Calculated properties

At the DFT-r2SCAN level, the strontium indium fluoride Sr₃In₂F₁₂ (P4/mbm, tetragonal) shows an electron density-of-states effective mass of 0.58 m₀, a CB effective density of states at room temperature of 1.1e+19 cm⁻³, a spacing of the two lowest CBs of 1.24 eV, a hole eff. mass of 24 m₀, a density of states effective mass of holes of 24 m₀ and a hole effective density of states (Nv) at room temperature of 3e+21 cm⁻³.
According to DFT-r2SCAN, intermetallic WMnCoIr (Pmmm, orthorhombic) has a W 5d partial density of states at the Fermi level per eV per W atom of 0.40, a Mn 3d partial density of states at the Fermi level per eV per Mn atom of 0.39, a Co 3d partial density of states at the Fermi level per eV per Co atom of 0.58 and an Ir 5d partial density of states at the Fermi level per eV per Ir atom of 0.30.
According to DFT-r2SCAN, intermetallic Y₃Fe₆Co₂Ni (R-3m, rhombohedral) has a principal component of the electric field gradient at the iron site of -5.17 ×10²¹ V/m², an electric field gradient asymmetry η at the iron nucleus of 0.27, a principal component of the electric field gradient at the cobalt site of -8.37 ×10²¹ V/m², an electric field gradient asymmetry η at the cobalt nucleus of 0.00, an absolute value of eQV_zz/h at the cobalt nucleus of 85.1 MHz and a max. NQR freq. (Co) of 18.2 MHz.
At the DFT-r2SCAN level, NaH₃As₂O₇ (C2/m, monoclinic) shows an electron density-of-states effective mass of 0.54 m₀, a CB effective density of states at room temperature of 9.9e+18 cm⁻³, a spacing of the two lowest CBs of 1.56 eV, a hole eff. mass of 6.0 m₀, a density of states effective mass of holes of 5.8 m₀ and a hole effective density of states (Nv) at room temperature of 3.5e+20 cm⁻³.